Computed values

ScBiCu2Se4 [#38] was studied in PBEsol, where its strong-absorption onset (α = 10 μm⁻¹) equals 1.132 eV, its reflectance R at λ = 589 nm equals 40.85 %, its refractive index at 589 nm equals 3.711, its imaginary refractive index (589 nm) equals 1.704, its refractive index at 193 nm equals 1.530 and its imaginary refractive index (193 nm) equals 1.696.
Within HSE06, Hf<sub>2</sub>PbSrO<sub>6</sub> [No. 44] (-1.5% biaxial strain parallel to (100)) is found to have a strong-absorption onset (α = 10 μm⁻¹) of 5.078 eV, a reflectance R at λ = 589 nm of 12.96 %, a refractive index at 589 nm of 2.125, an imaginary refractive index (589 nm) of 0.000, a refractive index at 193 nm of 2.869 and an imaginary refractive index (193 nm) of 0.707.